Within GGA-PBEsol, In$_{2}$B$_{2}$P$_{3}$Sb (#35) is found to have an enthalpy of formation of 0.2 eV/atom. MoW$_{3}$S$_{8}$ (#187) was studied in r2SCAN+rVV10, where its enthalpy of formation equals -1.0 eV/atom. InGaNSb (Pmm2) was studied in r²SCAN (remark: doubtful: it includes the strain energy of another functional's geometry), where its enthalpy of formation equals 0.0 eV/atom. Within GGA-PBEsol, CuCo$_{5}$ (#187) (remark: doubtful: it includes the strain energy of another functional's geometry) is found to have an enthalpy of formation of 0.1 eV/atom.